DFT results

* WCl(ads) on Si-terminated t-WSi2(112) (O precoverage = 14.5 nm⁻²), 1.24 nm² cell: RPBE//rev-vdW-DF2 (remark: the same calculation in rev-vdW-DF2 missed its lab check on clean surfaces; the surface itself rearranges; the layer rearranges into a higher form than its reference, and a lower one may exist; the layer has a lower arrangement that the search missed; may include a further rebuilding of the surface) formation energy relative to W(s), HCl(g) and H2(g) 0.58 eV, shift in adsorption energy vs. the clean surface (positive if weaker) 1.55 eV
* polar Pca2_1 Hf0.5Zr0.5O2(001) slab between the (110) faces of two molybdenum electrodes shorted together, 8 cation planes thick, ordered alloy, bcc Mo strained to fit the film, abrupt single-domain model, polarization counted from cubic fluorite, with Ru in place of the metal of the electrode's first plane at its top interface, polarized away from the top interface: r²SCAN+rVV10 (remark: not checked against measurements) zero-field OOP polarization of the mid-film geometry (ref. cubic fluorite) 50.9 μC cm⁻², D at the film center 49.9 μC cm⁻², out-of-plane lattice strain in the center of the film relative to bulk under the same in-plane strain 0.1 %, avg. out-of-plane polar cation–anion offset (bulk) 0.29 Å
* germanium, Ir_Ge, in its lowest form at each charge: DD-r²SCAN V_rel (q = +1, E_F = VBM) -2.8 Å3, relaxation volume (charge state +1, electron reservoir at the CBM) 5.0 Å3, ∂E^f/∂ε_biax, (001) plane, tensile ε > 0, q = +1, E_F = VBM 17 meV/%, ∂E_form/∂ε for [110] uniaxial loading with free lateral relaxation, tensile strain positive, charge +1, Fermi energy at the VBM 8 meV/%
* 3C-silicon carbide (space group No. 216), (C_Si–V_Si) defect complex, 3C polytype, charge -1, spin 3/2, about Cs symmetry, nucleus: C with 3 Si at 1.83 Å, 3.62 Å from the atom with the most spin: hybrid DFT (HSE06) ¹³C Fermi contact term a 47.2 MHz, b(¹³C) (where A∥ = a + 2b) 16.2 MHz, spin-up minus spin-down electron count in the atom's Voronoi cell 0.562 electrons, s contribution to the site's PAW-sphere spin magnetisation 0.029 electrons, PAW-sphere p spin population of the atom 0.281 electrons
* amorphous mixed oxide of indium, gallium and zinc in the atomic proportions 2:1:2, O atom (bonded to 1 Ga and 2 Zn at 1.80 to 1.96 Å), defect-free, quenched sample 6: DFT (r2SCAN) (remark: such values missed their lab check; a learned potential made the glass) electric quadrupole coupling constant C_Q of the O-17 nucleus 4.16 MHz, EFG asymmetry parameter η 0.41
* rutile germanium dioxide, (As_Ge–V_Ge) defect complex, charge -2, spin 1/2, about C1 symmetry, nucleus: O with 3 Ge at 1.87 to 1.92 Å, 2.65 Å from the atom with the most spin: hybrid DFT (HSE06) PAW-sphere p spin population of the atom 0.017 electrons
* CF2 on hydroxylated α-Al2O3(0001) (5.1 terminal OH, 5.1 bridging OH per nm²), coverage 0.73 per nm², intact: rev-vdW-DF2//r²SCAN+rVV10 (remark: not checked against measurements; at best metastable, as a reacted form is lower in r2SCAN+rVV10; a bond of the surface opens) energy of adsorption, negative when adsorption is favorable -1.01 eV
* an O vacancy holding one H in amorphous In-Sn oxide (In:Sn = 5:1), 7 sampled sites that can trap electrons, Fermi level at the conduction band minimum: HISS (remark: a learned potential made the glass; not checked against measurements) fraction of sites where charge state +1 has the lowest formation energy 100 %
* an O vacancy near the interface of amorphous La2O3 on amorphous SiO2, 4.1 Å into the amorphous La2O3 from interface 1, at a site bonded to 4 La, Fermi level at the VBM of amorphous La2O3, against O2 molecules: hybrid DFT (HSE06) (remark: one site in one model; a nearby site is lower; a lower state of another sort isn't counted; a lower structure may be missing; not checked against measurements) ΔH_f (q = +2) -1.30 eV
* shorted thin-film capacitor of wurtzite-structured Al0.86B0.14N(0001) with N-terminated VN(111) as top and bottom electrodes, 8 cation planes thick, ordered alloy with zigzag chains of the rarer cation, rock-salt VN strained to fit the film, single domain: r²SCAN+rVV10 (remark: not checked against measurements; an electrode reconstructed; an interface reacted) fraction of the bulk out-of-plane polarization retained at the center of the film 100 %
* reconstructed α-cristobalite SiO2(101) bearing NH2, after substitution of 0.6 NH2/nm² by F, reaction NH2(surface) + 1/2 F2(g) → F(surface) + 1/2 N2(g) + H2(g), 1.63 nm² cell: HSE06//r²SCAN+rVV10 (remark: not checked against measurements; the surface is metastable, as it has a lower form) average ΔE of reaction over the coverage range from zero to the present coverage -2.62 eV
* W(110) (clean), band of the umbrella of CH3 bonded to Si and W (mixed with the antisymmetric deformation of CH3 bonded to Si and W; 2 modes per cell) at the reacting site after the step SiMe3(NMe2) → SiMe3* + NMe2*, 1.1 nm² cell: rev-vdW-DF2 (remark: not checked against measurements; the product may have lower forms) IR band intensity per simulation cell (electric field along the surface normal) 1.7 km/mol